First-principles data

With r2SCAN meta-GGA, we obtain for Zr2Pd3 in I4/mmm, tetragonal an elastic stiffness C11 of 204 GPa, an elastic stiffness C12 of 153 GPa, an elastic stiffness C13 of 113 GPa, an elastic stiffness C33 of 250 GPa, an elastic stiffness C44 of 42.4 GPa and an elastic stiffness C66 of 78.1 GPa.